Calculated properties

Task: estimate the PET-OMat-S (machine-learned potential) result for Heusler TiCo2Sn (110) (8.5 Å slab).
Answer: surface energy 1.54 J/m²

Q: What does r²SCAN give for the (11-20) surface of LaNiCuGa in R3m (4.2 Å film)?
A: The surface energy is 1.30 J/m².

Task: estimate the r²SCAN result for FeBi2SnO6 (010) in P2_1/c (6.0 Å slab).
Answer: surface energy 0.72 J/m²

Q: What does HSE give for Sc2MnRh3 (010) in Cmmm (6.6 Å slab) (remark: doubtful: it includes the strain energy of another functional's geometry)?
A: The surface energy is 2.02 J/m².

Q: What does optPBE-vdW give for ZnBi2O6 (10-11) in P-31m (9.7 Å slab) (remark: doubtful: it includes the strain energy of another functional's geometry)?
A: The surface energy is 0.70 J/m².

Task: estimate the GAM result for KBiSeTe (11-20) in R3m (4.4 Å slab).
Answer: surface energy 0.14 J/m²

Task: estimate the HSE result for In2AlAs3 (110) in Cmc2_1 (12.4 Å slab).
Answer: surface energy 0.54 J/m²

Q: What does r²SCAN give for Pb4CdS5 (001) in I4/m (8.8 Å slab)?
A: The surface energy is 0.27 J/m².

Task: estimate the GGA-PBEsol result for Pd3Ge4 (11-20) in R-3m (7.9 Å slab).
Answer: surface energy 1.06 J/m²

Q: What does r²SCAN give for tantalum (311) in Im-3m (5.4 Å slab)?
A: The surface energy is 3.00 J/m².
Experimentally, Ta (Im-3m) has a mean surface energy of 2.5 J/m² (at the melting point).

Task: estimate the MACE-MPA-0 (machine-learned potential) result for BaGeAs (11-20) in P-6m2 (13.7 Å slab).
Answer: surface energy 0.35 J/m²

Q: What does GGA-PBEsol give for LaTlSSe (11-20) in R3m (6.4 Å slab)?
A: The surface energy is 0.68 J/m².

Q: What does SevenNet-0 (machine-learned potential) give for TaNb2W2Mo (010) in Amm2 (4.5 Å slab)?
A: The surface energy is 2.76 J/m².

Q: What does PET-MAD-S 1.6 (machine-learned potential) give for the (11-20) surface of Mo2GaB in P63/mmc (6.2 Å film)?
A: The surface energy is 2.87 J/m².

Q: What does HISS give for Ta3MoN4 (110) in P2/m (12.5 Å slab) (remark: doubtful: it includes the strain energy of another functional's geometry)?
A: The surface energy is 2.58 J/m².

Task: estimate the r²SCAN result for Pt2Pd4In (110) in C2/m (10.7 Å slab).
Answer: surface energy 1.78 J/m²

Q: What does HSE give for Sc3GeTe2 (001) in Fddd (6.0 Å slab) (remark: doubtful: it includes the strain energy of another functional's geometry)?
A: The surface energy is 1.42 J/m².

Task: estimate the GGA-PBEsol result for the (10-10) surface of RuB in P63/mmc (4.9 Å film).
Answer: surface energy 2.54 J/m²

Task: estimate the EAM (force field) result for Co5Al (10-10) in P-62m (14.9 Å slab).
Answer: surface energy 2.26 J/m²

Task: estimate the PET-OMat-S (machine-learned potential) result for B31 nickel monosilicide (001) (13.8 Å slab).
Answer: surface energy 1.81 J/m²

Task: estimate the PET-MAD-S 1.6 (machine-learned potential) result for aluminum antimonide (100) in P4_2/mnm (18.7 Å slab).
Answer: surface energy 0.48 J/m²

Q: What does r²SCAN+SOC give for Mg6RhBi2 (10-10) in P-62m (7.0 Å slab) (remark: doubtful: it includes the strain energy of another functional's geometry)?
A: The surface energy is 0.47 J/m².

Q: What does HSE give for RuCo2Ni2 (100) in C2/m (10.8 Å slab) (remark: doubtful: it includes the strain energy of another functional's geometry)?
A: The surface energy is 1.88 J/m².

Task: estimate the HSE result for Ti3TaCoAl5 (110) in P4mm (4.0 Å slab) (remark: doubtful: it includes the strain energy of another functional's geometry).
Answer: surface energy 1.66 J/m²